formula  space group  theory  unscreened Drude plasma energy [eV]  unscreened plasma energy (minimum over polarisation directions) [eV]  lowest plasmon energy [eV]  −Re(ε)/Im(ε) at a wavelength of 633 nm  opaque-surface solar absorptance α_sol [%]  daylight transmission at 10 nm thickness [%]
Nb6AlSn  Amm2  r2SCAN  2.88  2.28  19.65  0.00  40  19
Sc3Cu8Ag  P3m1  r2SCAN  3.32  2.69  11.04  0.35  36  31